Computed values

transition-state theory with Eckart tunneling on PBE0-D3(BJ)//ωB97X-D3(BJ) predicts that the gas-phase ligand exchange TaCl5 + Al(N(CH3)2)3 → Ta(N(CH3)2)Cl4 + Al(N(CH3)2)2Cl (remark: not checked against measurements; in ωB97M-V at 300 °C it's limited by collisions, so only an upper bound; a lower saddle may exist; overstated, as the saddle lies below the reactants; the pair may be trapped as a complex) has a decadic logarithm of the reaction rate constant in cm³ per molecule per second at 100 °C in the high-pressure limit of -9.7, a decadic logarithm of the reaction rate constant in cm³ per molecule per second at 200 °C in the high-pressure limit of -9.7, a decadic logarithm of the reaction rate constant in cm³ per molecule per second at 300 °C in the high-pressure limit of -10.1 and a decadic logarithm of the reaction rate constant in cm³ per molecule per second at 400 °C in the high-pressure limit of -10.8.
r²SCAN+rVV10 gives the reaction Si-CH3 + H2 → Si-H + CH4 of one molecule with one Si-CH3 bond in porous organosilicate glass (SiCOH) with two methyl groups to three Si (modelled as Si27C18O45H54) (at the bond with the lowest transition state found) (remark: barely checked against measurements; the glass is a bond-switching model; probably about 0.2 eV too low, to judge by coupled cluster on molecules) an energy barrier relative to the most stable pre-reaction complex at the bond of 2.96 eV.
B2GP-PLYP-D3(BJ)//ωB97X-D3(BJ) gives the gas-phase dissociative electron attachment e⁻ + GaMe(vinyl) → Ga(vinyl)⁻ + CH3 (remark: not checked against measurements) a thermochemical reaction threshold ΔE(0 K) of 1.34 eV.
r²SCAN ΔSCF gives an O atom (neighbours Zn at 2.05 Å (which has 4 O), In at 2.11 Å (4 O), Zn at 2.14 Å (5 O), Zn at 2.14 Å (5 O); 2.36 Å from the defect) at an O vacancy holding one H (charge -1; as H on metal; the missing O was bonded to 3 In and 1 Zn; nearest metals In at 1.7 Å, In at 2.3 Å, In at 2.5 Å, In at 2.5 Å and Zn at 3.5 Å) in amorphous In-Zn mixed oxide with a molar In-to-Zn ratio of 1:1 (remark: not checked against measurements; a learned potential made the glass; it may ionize in a larger cell; metals trap two of the electrons, and in HSE06 such forms are almost never as stable as charge +1; without the cell's charged background, about 0.2 eV higher per unit of positive charge) a core-electron binding energy shift ΔCEBE of O 1s from the O mean in the defect-free film of -1.43 eV.
DFT-HSE06 gives F on O's site in a stack of orthorhombic Hf0.5Zr0.5O2 between W(001) electrodes with 6.0 more O per nm² (8.9 Å from the electrode's outer plane at interface 2, in the orthorhombic Hf0.5Zr0.5O2, at a site bonded to 2 Hf + 1 Zr, 7.5×10¹³ per cm²) (remark: one site in one model; not checked against measurements) a defect formation energy, EF set by the metal electrode, μ from the total energies of the F2 and O2 molecules of -0.15 eV.
rev-vdW-DF2 gives an adlayer of SiCl on Mo(110) (1.12 nm² cell) (remark: at best metastable in rev-vdW-DF2) a coverage-dependent average formation energy per adsorbate, θ = 0.9 nm⁻², relative to SiH4, HCl and H2 in the gas phase of -2.44 eV and a coverage-dependent average formation energy per adsorbate, θ = 12.5 nm⁻², relative to SiH4, HCl and H2 in the gas phase of -1.53 eV.
a collision-limit estimate on r²SCAN-D4//PBE0-D3(BJ) gives the gas-phase reaction SiCl2(PH3) → SiCl2 + PH3 (remark: not checked against measurements) an upper-bound log10 k(p→∞) at 200 °C, with k in s⁻¹ of 12.2 and an upper-bound log10 k(p→∞) at 300 °C, with k in s⁻¹ of 13.0.
r²SCAN+rVV10 predicts that a surface Ge atom (bonded to 2 Si and Ge, and to O of the adsorbate; 3.0 Å below the adsorbate-free surface's top heavy atom) beside reacted MoO2Cl2 (split into Cl2MoO (on Ge and H) and O (on Ge and Si)) on (100) surface of Si0.5Ge0.5 with each dimer capped by OH at silicon and H at germanium, the groups alternating sides along the row (coverage 0.82 per nm²) (remark: one random arrangement of the alloy; other products may be lower) has a minimum Ge–Si bond length of 2.40 Å, a maximum Ge–Si bond length of 2.42 Å, a d(Ge–Ge) of 2.42 Å and a bond length between surface Ge and adsorbate O of 1.93 Å.
HSE06 + a hydrogenic model with r²SCAN's band mass predicts that a B-for-O substitution (B_O) in rutile tin(IV) oxide in P42/mnm (remark: the host's gap may be too narrow) has a (2+/3+) triple donor level above the valence band of 2.64 eV, a (2+/3+) triple donor level below the conduction band of 0.22 eV, a (+/2+) double donor level above the valence band of 2.76 eV, a (+/2+) double donor level below the conduction band of 0.10 eV, a (0/+) donor level above the valence band of 2.84 eV and a (0/+) donor level below the conduction band of 0.03 eV.
DFT-PBEsol gives the Σ9 (110) twist grain boundary in bcc W (remark: the same calculation in r2SCAN missed its lab check) a GBE (grain boundary energy) of 1.514 J m⁻².
transition-state theory with Eckart tunneling on r²SCAN-D4//ωB97X-D3(BJ) gives the gas-phase reaction Al(CH3CH(CH3)O)(CH3)2 + SiH(OSiH3)3 → Al(Si(OSiH3)3)(CH3CH(CH3)O)(CH3) + CH4 (second reactant: a molecular model of a hydride; surface modeled: silica) (remark: not checked against measurements; another of the model's groups binds in the highest saddle, which may lie too low) a decadic logarithm of the reaction rate constant in cm³ per molecule per second at 100 °C in the high-pressure limit of -33.9, a decadic logarithm of the reaction rate constant in cm³ per molecule per second at 200 °C in the high-pressure limit of -30.3, a decadic logarithm of the reaction rate constant in cm³ per molecule per second at 300 °C in the high-pressure limit of -27.9 and a decadic logarithm of the reaction rate constant in cm³ per molecule per second at 400 °C in the high-pressure limit of -26.2.
scalar-relativistic Hartree-Fock gives an isolated neutral B–Y atom pair (lowest electronic state found, relative to the separate atoms) (remark: not checked against measurements) an interaction potential at an internuclear distance of 0.9 Å of 65.15 eV, an interaction potential at an internuclear distance of 1 Å of 40.53 eV, an interaction potential at an internuclear distance of 1.1 Å of 25.55 eV, an interaction potential at an internuclear distance of 1.2 Å of 16.54 eV, an interaction potential at an internuclear distance of 1.3 Å of 11.09 eV and an interaction potential at an internuclear distance of 1.4 Å of 7.667 eV.